Computed values

- a-InGaZnO4 model prepared by cooling at 270 K/ps, Zn atom (bonded to 5 O; to 4 O without the defect; 2.72 Å from the defect) at an O vacancy holding two H (charge +2; as one H on metal and a hydroxyl; the missing O was bonded to 2 In, 1 Ga and 1 Zn; nearest metals Ga at 1.7 Å, Zn at 2.2 Å, In at 2.3 Å, In at 2.3 Å and In at 3.7 Å): r2SCAN (remark: not checked against measurements; a learned potential made the glass; without the cell's charged background, about 0.2 eV higher per unit of positive charge; with the core hole its sign may differ) initial-state Zn 1s binding-energy shift (relative to its element's mean in the defect-free film) -0.39 eV, initial-state Zn 1s binding-energy shift (relative to the same atom without the defect) -0.15 eV